Calculated properties

r2SCAN+rVV10 run on amorphous ZrO2, one H2 molecule, at one cell's bottleneck, in a ring of 4 Zr and 4 O atoms, centred 1.55 Å from the nearest atom of the undisturbed glass, closest contact H to O 1.33 Å, at the transition state (remark: a learned potential made the glass; for the intact gas, which may also react with the glass) finished: highest harmonic frequency of the guest (host atoms fixed) = 2960 cm-1, 2nd highest guest harmonic frequency in the frozen-host approximation = 1310 cm-1, rigid-host harmonic frequency ω of guest mode 3 (in descending order of frequency) = 1070 cm-1, 4th highest harmonic frequency from the guest-only partial Hessian = 950 cm-1, 5th highest harmonic frequency from the guest-only partial Hessian = 680 cm-1
r2SCAN meta-GGA run on amorphous InGaZnO_x (In/Ga/Zn molar ratio 1/1/4), O atom (bonded to 1 In, 1 Ga and 1 Zn; 2.83 Å from the defect) at an O vacancy (charge +2; the missing O was bonded to 1 In and 3 Zn; nearest metals Zn at 2.4 Å, Zn at 2.4 Å, Zn at 2.4 Å, In at 2.6 Å and Zn at 3.1 Å) (remark: not checked against measurements; a learned potential made the glass; includes a lasting rearrangement of the glass; without the cell's charged background, about 0.2 eV higher per unit of positive charge; with the core hole its sign may differ) finished: O 1s binding energy shift in the initial-state approximation, relative to the O mean in the pristine film = 0.14 eV, initial-state O 1s core-level binding energy shift relative to the same atom in the defect-free structure = 0.31 eV
ωB97X-D3(BJ) run on gaseous GaMe2Ph⁻, doublet, anion of: dimethyl(phenyl)gallium finished: minimum center–ligand bond length r(Ga–C) = 2.025 Å, longest Ga–C distance from the central atom to a ligand = 2.030 Å, smallest angle subtended at gallium by two bonded carbon atoms = 109 °, θ_max(C–Ga–C) = 112 °
detailed balance with unit sticking on r2SCAN+rVV10//rev-vdW-DF2 run on adsorbed CH4 on Co(0001) (remark: the same calculation in rev-vdW-DF2 missed its lab check on binding energies) finished: common logarithm of the desorption rate coefficient k_des in s⁻¹ at 200 °C = 11.1, common logarithm of the desorption rate coefficient k_des in s⁻¹ at 300 °C = 11.2, common logarithm of the desorption rate coefficient k_des in s⁻¹ at 400 °C = 11.2
r2SCAN meta-GGA run on In2O3 in the amorphous phase, In atom (bonded to 6 O; to 5 O without the defect; 3.78 Å from the defect) at interstitial H (charge +1; as a hydroxyl; nearest metals In at 2.6 Å, In at 2.6 Å, In at 2.8 Å, In at 2.8 Å and In at 3.5 Å) (remark: not checked against measurements; a learned potential made the glass; without the cell's charged background, about 0.2 eV higher per unit of positive charge; with the core hole its sign may differ) finished: In 1s binding energy shift in the initial-state approximation, relative to the In mean in the pristine film = -0.33 eV, initial-state In 1s core-level binding energy shift relative to the same atom in the defect-free structure = 0.09 eV
r2SCAN meta-GGA run on AlN [P63mc], wurtzite structure, in tension along [10-10], other stresses relaxed finished: tensile modulus at low strain = 351 GPa
rev-vdW-DF2 run on bilayer 3R-MoSe2 with stacking sequence AbA-BcB from bottom to top, at -4% biaxial strain, sites lettered from the bottom, anions in capitals (remark: not checked against measurements) finished: change in electrostatic potential from the bottom vacuum to the top vacuum = -37.9 mV, in-plane rigid-layer mode frequency = 16.6 cm-1, interlayer breathing mode of rigid layers = 28.8 cm-1, energy difference between the two topmost valence bands at K = 41 meV, interlayer electrostatic potential difference (top minus bottom, averaged over each layer's atoms) = -34.9 mV
HSE06 on r2SCAN geometries run on amorphous In-Ga-Zn oxide (In:Ga:Zn = 2:1:3), Zn atom (bonded to 4 O; to 5 O without the defect; 3.89 Å from the defect) at an O vacancy holding one H (charge +1; as H on metal; the missing O was bonded to 1 In and 2 Zn; nearest metals Zn at 2.0 Å, Zn at 2.2 Å, In at 2.5 Å, Zn at 3.0 Å and In at 3.1 Å) (remark: such values missed their lab check; a learned potential made the glass) finished: C_Q(⁶⁷Zn) = -17.8 MHz
r2SCAN+rVV10 run on amorphous SiO2 functionalized with 4.1 Si-CH3 groups per square nanometer, Mo(CO)6 adsorbed, 1.45 nm² cell (remark: not checked against measurements; one patch of a glass that a learned potential made; the slab may have a lower form) finished: energy of molecular adsorption, with negative values meaning bound = -0.55 eV
HISS + transition-state theory with r2SCAN prefactors run on a-Ga2O3 containing one V_O, 180-atom sample no. 7 (remark: a learned potential made the glass; not checked against measurements; corrected for the glass's own relaxation) finished: log₁₀(D / cm² s⁻¹) in charge state +2 at 100 °C = -27.8, log₁₀(D / cm² s⁻¹) in charge state +2 at 200 °C = -22.1, log₁₀(D / cm² s⁻¹) in charge state +2 at 300 °C = -18.3, log₁₀(D / cm² s⁻¹) in charge state +2 at 400 °C = -15.6
GGA-PBEsol run on P diffusion along the Σ9 (221)[1-10] STGB in fcc Cu (remark: the same calculation in r2SCAN missed its lab check) finished: Q along [1-10] (formation + migration) = 0.94 eV, Q along [11-4] (formation + migration) = 1.38 eV, activation energy in the easiest direction minus the bulk value = -0.70 eV, activation energy in the easiest direction minus the bulk value, plus the segregation energy = -1.27 eV
HSE06 at r2SCAN's lattice run on alpha-Al2O3 [R-3c], Mg on Al's site next to interstitial H, charge +2, C1 symmetry, local vibrational mode: the highest of 3, mainly a stretch of O-H (remark: rough, as the stretch pulls hard on its neighbours) finished: harmonic wavenumber = 3231 cm-1